First-principles data

| Compound | Symmetry | Functional | Remark | Result | observed |
|---|---|---|---|---|---|
| LiAgIn2Po4 | Pc | HSE06 | - | calculated minimum vertical gap between the valence and conduction bands 0.68 eV | - |
| TlSbTe2 | P-1 | HSE06 | - | calculated minimum vertical gap between the valence and conduction bands 0.82 eV; calculated E_g (with SOC) 0.60 eV | - |
| Ni₃BiO₆ | C2/m | HSE06 | - | calculated minimum vertical gap between the valence and conduction bands 0.46 eV | - |
| Ba2Mn2SnAs4 | P-4m2 | r2SCAN | - | calculated minimum vertical gap between the valence and conduction bands 0.40 eV | - |
| IrRhBa₂N₂ | P3̄m1 | HSE06 | - | calculated minimum vertical gap between the valence and conduction bands 0.62 eV | - |
| CuK₂F₆ | I4/mmm | r2SCAN | - | calculated minimum vertical gap between the valence and conduction bands 0.30 eV | - |
| Cs3CuO3 | P-62m | r2SCAN | - | calculated minimum vertical gap between the valence and conduction bands 1.11 eV | - |
| Al₃AsO₆ | R3̄ | HSE06 | - | calculated minimum vertical gap between the valence and conduction bands 6.00 eV | - |
| Hg₃Se₂Br₂ | I2₁3 | HSE06 | - | calculated minimum vertical gap between the valence and conduction bands 2.63 eV | Hg3Se2Br2 (C2/m): band gap 2.22 eV (direct) |
| double perovskite TiMnLa₂O₆ | - | r²SCAN+U | - | calculated minimum vertical gap between the valence and conduction bands 2.22 eV | - |
| MnKO₄ | R3̄m | HSE06 | - | calculated minimum vertical gap between the valence and conduction bands 3.42 eV | - |
| K₇As₃ | R3̄m | HSE06 | - | calculated minimum vertical gap between the valence and conduction bands 0.32 eV; crystal density 2.33 g cm⁻³; decomposition energy (negative if stable) 16 meV/atom | - |
| Na9Sm6NbO16 | P2 | HSE06 | 4f levels left out | calculated minimum vertical gap between the valence and conduction bands 4.63 eV | - |
| K₃SbSe₄ | I4̄3m | HSE06 | - | calculated minimum vertical gap between the valence and conduction bands 2.38 eV | - |
| AuKO₂ | Pmmm | r²SCANh | - | calculated minimum vertical gap between the valence and conduction bands 3.02 eV; crystal density 7.07 g cm⁻³ | density 7.06 g/cm³ (X-ray powder diffraction) |
| rhombohedral FeLaO₃ | - | r²SCAN+rVV10 | - | calculated minimum vertical gap between the valence and conduction bands 1.71 eV | - |
| Fe₂GeS₄ | I4̄2m | r2SCAN | - | calculated minimum vertical gap between the valence and conduction bands 0.50 eV | Fe2GeS4 (Pnma): band gap 1.36 eV (direct) |
| K₃CO₃F | R3̄c | PBE | - | calculated minimum vertical gap between the valence and conduction bands 3.85 eV | - |
| Sn₂MgF₆ | R3 | rev-vdW-DF2 | - | calculated minimum vertical gap between the valence and conduction bands 3.87 eV | - |
| HgBi₂O₂Br₂ | I4/mmm | r²SCAN+rVV10 | - | calculated minimum vertical gap between the valence and conduction bands 2.00 eV | - |
| Cs2Rb2RuO4 | C2/m | r2SCAN | - | calculated minimum vertical gap between the valence and conduction bands 0.65 eV | - |
| MgPbO₃ | R3̄ | r2SCAN | - | calculated minimum vertical gap between the valence and conduction bands 1.76 eV | - |
| As₂Te₁₀Cl₄ | P1 | HSE06 | - | calculated minimum vertical gap between the valence and conduction bands 1.25 eV | - |
| MoNaCs₂F₆ | Fm3̄m | r²SCANh | - | calculated minimum vertical gap between the valence and conduction bands 4.30 eV; crystal density 4.83 g cm⁻³ | - |